Crystal  Space group  System  Functional  Remark  Result
migration of arsenic in the plane of the coincidence interface between Rh(111) and the Ti-terminated (111) face of TiN  -  16:13 heterointerface supercell, azimuthal angle 13.9°, misfit strain of -0.4% and -0.4% accommodated in TiN  PBEsol  the same calculation in r2SCAN missed its lab check; an idealized interface  energy of the segregated solute minus that at its most stable site in bulk Rh -0.20 eV
Si3N4 on polar Al0.25Ga0.75N surfaces  -  Si atom (bonded to 3 N at 1.73 to 1.77 Å and 1 Si at 2.64 Å; 1.3 Å from the defect's centre; 3.3 Å into the amorphous Si3N4 from the interface at the N face (000-1) of Al0.25Ga0.75N) at an N vacancy (charge -1; 4.0 Å into the amorphous Si3N4 from the interface at the N face (000-1) of Al0.25Ga0.75N) in a stack  HSE06  one small model of the interface; a bond of the stack has broken  ground-state intrinsic atomic orbital (IAO) charge on the silicon atom 0.98 e
HfSiO4  I41/amd  B at the Si position neighboring B at the Si position, charge -1, spin 1/2, about C1 symmetry, nucleus: B with 4 O at 1.44 to 1.63 Å, part of the defect, 1.63 Å from the atom with the most spin  DD-PBE0 on HSE06 geometries  this charge is never the stable one  isotropic component of the boron-11 hyperfine interaction -13.1 MHz; axial part b of the boron-11 hyperfine tensor (where A∥ = a + 2b) 2.90 MHz; boron-11 quadrupole coupling constant (QCC) 1.84 MHz; spin-up minus spin-down electron count in the atom's Voronoi cell -0.013 electrons
aqueous oxidation of the Si-H bond of Si(OH)-H on an edge of a ten-atom cage cut from silicon and capped with H, as on a (100) face (a cluster model of silicon) by H2O2 with F⁻  -  3 additional explicit water molecules, 1 M preassociated etchant, stepwise oxidation  LC-ωPBE-D3(BJ)/SMD//B3LYP-D4  this method missed its lab check  Gibbs free energy of activation ΔG‡ at 25 °C for the greatest climb from the reactants or any previously reached minimum 114.3 kJ mol⁻¹; per-bond log10 TST rate (rate in s⁻¹) for 1 M preassociated etchant at T = 25 °C -7.2
HCOOH adsorbed on the clean m-HfO2(001) surface  -  associative (non-dissociative) adsorption at 0.95 nm⁻²  r2SCAN+rVV10  the surface is metastable, as it has a lower form; at best metastable, as a reacted form is lower in r2SCAN+rVV10; a bond of the surface opens  adsorption energy, negative when adsorption is favourable -2.88 eV
(01-12) surface of α-AlF3 at its hexacoordinate site  -  reaction AlCl2* + F* + HCl(g) → AlCl3* + HF(g) at a top Al atom (originally bonded to 6 F), cell area 1.92 nm²  rev-vdW-DF2//r2SCAN+rVV10  not checked against measurements; a state may be metastable  reaction energy of ligand uptake 1.16 eV
AlP (F-43m) with C replacing 1.56% of the P atoms (3.8×10²⁰ cm⁻³)  -  periodically doped with neutral impurities, r2SCAN cell parameters from before doping, excluding SOC  TASK on r2SCAN geometries  not checked against measurements  ΔE of the lowest split CBM level (doped minus undoped) 0.020 eV; CB-edge spectral weight in the lowest split level 66 %; energy of the second-lowest split conduction-band-edge level in the doped crystal relative to the undoped edge 0.067 eV; Bloch spectral weight of the next-to-lowest level of the split CB edge 33 %
Mn-doped SiGe (F-43m, 6.25% of Si sites substituted, 1.5×10²¹ cm⁻³)  -  chemically ordered alloy, ordered neutral dopants, lattice constants fixed at pristine r2SCAN values, dopant site symmetry -43m  r²SCAN  not checked against measurements  average bond length around Mn 2.457 angstrom; Mn off-centering distance 0.00 angstrom; magnetic moment per impurity atom 3 μ_B; average first-nearest-neighbor (1NN) distance at the host site prior to substitution 2.402 angstrom
β-Si3N4(0001) covered with NH2 (6.0 nm⁻²) and NH (6.0 nm⁻²)  -  band of the symmetric N-H stretch of NH2 bonded to Si (one mode per cell) at the reacting site after the step Ru(dmbd)(CO)3 → Ru(dmbd)(CO)2* + CO (dmbd = 2,3-dimethylbutadiene), simulation cell of 1.5 nm²  rev-vdW-DF2  such values missed their lab check in r2SCAN+rVV10; the product may have lower forms  harmonic frequency ω 3370 cm^-1
NiSi  Pnma  free-standing (001) slab, 1.11 nm thick,, 16-atomic-layer slab, both surfaces Si-terminated, unrelaxed spacing of 0.59 Å to the subsurface Ni layer, ordered N adlayer (5.9 atoms/nm²) on the top surface, T = 300 K, transport along [010]  RPBE on rescaled r2SCAN geometries  not checked against measurements  conductance per unit width in the ballistic limit (Fermi energy shifted by -0.2 eV) 9.43 G₀/nm; conductance per unit width in the ballistic limit (Fermi energy shifted by -0.1 eV) 9.15 G₀/nm; conductance per unit width in the ballistic limit (Fermi energy shifted by +0.1 eV) 8.50 G₀/nm; conductance per unit width in the ballistic limit (Fermi energy shifted by +0.2 eV) 7.53 G₀/nm
amorphous phase of In-Ga-Zn-O with 1:4:1 cation stoichiometry  -  Ga atom (neighbours O at 1.85, 1.86, 1.86 and 1.89 Å; nearest metal Ga at 3.17 Å; 4.64 Å from the defect) at an O vacancy holding one H (charge 0; as H on metal; the missing O was bonded to 3 Ga; nearest metals Ga at 1.8 Å, Ga at 2.1 Å, Ga at 2.3 Å, Zn at 2.8 Å and Ga at 3.1 Å)  r²SCAN  a learned potential made the glass; this form is never the stable one in HSE06  s-orbital spin population in the atom's PAW sphere 0.007 electrons; α minus β p-electron population in the atom's PAW sphere 0.005 electrons; d component of the site-projected spin magnetisation (PAW sphere) 0.001 electrons
initially clean monoclinic WO3(001) with 3.7 O per nm² each replaced by 2 Cl  -  cell area 1.08 nm²  r2SCAN+rVV10  from a provisional projection  mean ICOHP of the intact W–O back bonds before modification, for surface W bonded to 1 Cl of the added atoms -6.62 eV; mean ICOHP of remaining tungsten–oxygen back bonds after the modification at surface W attached to 1 added Cl -6.83 eV
Hf0.75Zr0.25O2 (Pbcn, SG 60) with scandium at 12.5% of cation sites, charge neutrality being kept by oxygen vacancies at 3.12% of oxygen sites  -  fully relaxed, single Hf21Zr7Sc4O62 SQS  r2SCAN+rVV10  -  mean Bader net atomic charge on scandium 2.11 e; mean Bader net atomic charge on hafnium 2.73 e; mean Bader net atomic charge on zirconium 2.70 e; mean Bader net atomic charge on oxygen -1.36 e
freestanding ZrO2 membrane with (011) faces and 6 cation layers, derived from the polar oIII polymorph (Pca2_1)  -  bulk P ∥ c, clean slab  one-shot HSE06 on r2SCAN+rVV10 orbitals and geometries  this method missed its lab check; it may have no barrier to the lower form; only metastable; the k-mesh can miss a band edge  bulk-based ionization potential (IP) of the positive polar face 6.70 eV; IE from the bulk valence band edge (P⁻ face) 7.76 eV
In-Zn-O in the amorphous phase (In:Zn at. ratio 2:1)  -  O atom (bonded to 3 In and 1 Zn; 3.50 Å from the defect) at interstitial H (charge -1; as H on metal; nearest metals Zn at 1.6 Å, Zn at 2.2 Å, Zn at 2.7 Å, In at 2.8 Å and Zn at 3.0 Å)  r²SCAN  not checked against measurements; a learned potential made the glass; usually not the lowest form at this charge; includes a lasting rearrangement of the glass; without the cell's charged background, about 0.2 eV higher per unit of positive charge; with the core hole its sign may differ  initial-state contribution to the O 1s binding energy shift from the average over O atoms in the defect-free film -0.23 eV; initial-state ΔBE(O 1s) vs. the same atom without the defect -0.04 eV
CH3CH(CH2)NC(CH3)NCH(CH3)CH3 adsorbed on Co/Si-terminated CoSi(100) precovered with 15.4 Si per nm²  -  1.56 nm² cell  r2SCAN+rVV10//rev-vdW-DF2  the same calculation in rev-vdW-DF2 missed its lab check on clean surfaces; the surface itself rearranges; the layer rearranges into a lower form than its reference; an adsorbed state may be short-lived; the layer is metastable; the slab's lower magnetic state isn't used  formation energy referenced to gas-phase CH4, NH3 and H2 6.12 eV; ΔE_ads relative to the clean surface (positive = weaker adsorption) 0.46 eV